Task: estimate the SevenNet-l3i5 (machine-learned potential) result for hexagonal iron palladium (P6₃/mmc, no. 194) ((0001) plane strained biaxially by -2%).
Answer: cell volume per atom 13.9 Å³ per atom